Calculated properties

Task: estimate the r²SCAN+rVV10 result for monoclinic K$_2$PaF$_7$ (space group C2/c, #15).
Answer: net magnetization 0.00 Bohr magnetons per atom

Task: estimate the r²SCAN+rVV10 result for monoclinic BaSn$_2$Bi (space group Cm, #8).
Answer: rigidity modulus 16 GPa and modulus of elasticity in tension 41 GPa